Calculated properties

[DFT (r2SCAN)] Th2Sc3CsS6 in #166: net moment = 0.0 μB/atom
[hybrid DFT (HSE06)] Cs18Ti4O17 in P-1: calculated band gap = 2.3 eV